First-principles data

Task: estimate the HSE06 on r²SCAN+rVV10 geometries result for Ruddlesden-Popper-type Ca3Zr2O7 ((001) film at 0% biaxial strain, space group Cmc21) (remark: not checked against measurements).
Answer: calculated band gap 5.67 eV

Task: estimate the r²SCAN-D4//PBE0-D3(BJ) result for the gas-phase reaction Nb(NtBu)(NEt2)3 → Nb(NtBu)(NEt2)2 + NEt2 (remark: not checked against measurements).
Answer: ΔH_diss(298 K) of the bond 322.4 kJ mol⁻¹

Task: estimate the r²SCAN+rVV10 result for Ca-Zr codoped zincblende GaN with 8.33% and 8.33% of the cations replaced, respectively (stress-free, one quasi-random Ga40Ca4Zr4N48 cell) (remark: not checked against measurements).
Answer: relative energy (wurtzite phase = 0) 31.8 meV per formula unit

Task: estimate the ωB97X-D3(BJ) result for gaseous Ru(OAc)⁺ (triplet, cation of: (acetato)ruthenium).
Answer: Hirshfeld charge on Ru 0.91 e, Hirshfeld charge on the acetato ligand 0.10 e, Hirshfeld spin population ρ_spin(Ru) 1.93 and Hirshfeld spin population on the acetato ligand 0.07

Q: What does ωB97M-V/SMD//B3LYP-D4 give for the aqueous cleavage of the Si-O bond of Si(OH)3-OCH3 (a cluster model of deposited SiO2) by HF (3 further explicit waters, etchant at 1 mol/L, associative path) (remark: this method missed its lab check; the change with temperature is unreliable)?
A: The Gibbs free energy of activation ΔG‡ at 80 °C for the greatest climb from the reactants or any previously reached minimum is 74.4 kJ mol⁻¹ and the per-bond log10 TST rate (rate in s⁻¹) for 1 M etchant at T = 80 °C is 1.9.

Q: What does ωB97X-D3(BJ) give for the reactant complex of the gas-phase addition WOCl4 + NH3 → W(NH2)(OH)Cl4 (singlet)?
A: The entropy minus the summed entropies of the isolated reactants, all at 1 bar and 298 K is -135.0 J/(mol K) and the net charge of the first reactant fragment from Hirshfeld population analysis is -0.30 e.

Q: What does HSE06 hybrid DFT give for the (Fe_Ga + H_i) complex in hexagonal GaN (charge +1, spin 5/2, about C3v symmetry, nucleus: N with 4 Ga at 2.01 to 2.08 Å and 1 Fe at 2.21 Å, 2.21 Å from the atom with the most spin)?
A: The smallest-magnitude principal value of the ¹⁴N hyperfine tensor is 5.04 MHz, the principal component of A(¹⁴N) with the second-largest magnitude is 5.04 MHz, the largest-magnitude principal component of the nitrogen-14 hyperfine interaction is 7.88 MHz and the core contribution to A_iso(¹⁴N) is -1.36 MHz.

Task: estimate the HSE06 hybrid DFT result for Y_C in beta-SiC (remark: a charge may not be stable; not checked against measurements).
Answer: q_max (stable charge states) 4 e

Q: What does r²SCAN molecular dynamics give for the recoil ejection of Ag from the surface of pristine Ag(111) (kick along the outward normal to the Ag atom, which has 9 Ag-Ag bonds to the surface and is outermost, 0.86 nm² cell at 0 K, one trajectory after a recoil of 3.86 eV)?
A: The local moment μ_Ag (within atomic spheres, t = 21.95 fs) is 0.00 μ_B, the local moment μ_Ag (within atomic spheres, t = 39.99 fs) is 0.00 μ_B, the local moment μ_Ag (within atomic spheres, t = 63.16 fs) is 0.00 μ_B, the local moment μ_Ag (within atomic spheres, t = 89.05 fs) is 0.00 μ_B, the local moment μ_Ag (within atomic spheres, t = 113.88 fs) is 0.00 μ_B and the local moment μ_Ag (within atomic spheres, t = 148.77 fs) is 0.00 μ_B.

Task: estimate the r²SCAN + Boltzmann transport with a constant mean free path result for Ca3TlN (Pm-3m) (r2SCAN structure) (remark: this method missed its lab check; the mean Hall coefficient's sign depends on the scattering that is assumed; the bands' parts of the mean Hall coefficient nearly cancel, so unequal scattering could change even its sign).
Answer: ordinary RH at 295 K (low-field limit, negative if electron-like) -0.337 ×10⁻¹⁰ m³/C

Q: What does DFT-LDA give for SrHfO3 (perovskite, 8 f.u. cell, 4 Ca in place of Sr) (one quasi-random cell, stress-free) (remark: not checked against measurements; the perovskite cell's tilts and polarity may come from its cation order)?
A: The ΔEf w.r.t. 0.5 SrHfO3 + 0.5 CaHfO3 (both perovskite) is 55.5 meV per formula unit.

Q: What does harmonic transition-state theory on r²SCAN+rVV10//rev-vdW-DF2 give for the surface reaction CHCHCH(O)CHCCC(ads) + O(ads) → CCHCH(O)CHCCC(ads) + OH(ads) on Ru(10-11) (remark: the same calculation in rev-vdW-DF2 missed its lab check on barriers; a much lower path may exist)?
A: The lg(kf/s⁻¹) at 200 °C, site-normalised, unit coverages is -4.6, the lg(kf/s⁻¹) at 300 °C, site-normalised, unit coverages is -1.5, the lg(kf/s⁻¹) at 400 °C, site-normalised, unit coverages is 0.8 and the log10 of the reverse reaction rate per site in s⁻¹ at unit coverages and 300 °C is -3.8.

Q: What does RPBE-D3//r²SCAN+rVV10 give for SiMe3(NMe2) adsorbed on hydroxylated bixbyite In2O3(111), with 3.4 bridging OH per nm² (coverage 0.56 per nm², intact) (remark: not checked against measurements)?
A: The E_slab+ads − E_slab − E_ads,free is -0.80 eV.

Q: What does HSE06 hybrid DFT give for a peroxo species hosting self-trapped holes (charge state +2) in amorphous In-Ga-Zn-O (cation composition 2:1:3) (on atoms within a few Å of an O site at the top of the valence band, originally bonded to Zn at 1.88 Å, Zn at 1.91 Å, Zn at 1.93 Å, Zn at 1.99 Å, Fermi level at the conduction band minimum, against the perfect film) (remark: a learned potential made the glass; not checked against measurements, and a related check on crystals missed; one site in one model)?
A: The E^f (q = +2) is 2.64 eV.

Q: What does PBEsol ΔSCF on r²SCAN+rVV10 geometries give for a surface Mo atom (bonded to 2 O and 10 Mo, and to Cl of the adsorbate; 1.1 Å below the adsorbate-free surface's top heavy atom; one of 2 alike) beside reacted TaCl5 (split into Cl4Ta (on Mo and O) and Cl (on Mo)) on Mo(110) surface with a 1/2 ML (2×1) oxygen overlayer in threefold sites (coverage 0.89 per nm²) (remark: its lab check passed, but had no case like this; other products may be lower)?
A: The Mo 3d5/2 XPS peak position on a Fermi-referenced binding-energy scale calibrated with one measured line is 228.23 eV and the Mo 3d5/2 core-level shift with respect to the substrate line is 0.34 eV.

Task: estimate the rev-vdW-DF2//r²SCAN+rVV10 result for EtSH adsorbed on α-cristobalite SiO2(101) with 2.4 OSiMe3 and 2.4 OH per nm² (coverage 0.61 per nm², intact) (remark: not checked against measurements; one of several forms of this termination).
Answer: E_slab+ads − E_slab − E_ads,free -0.47 eV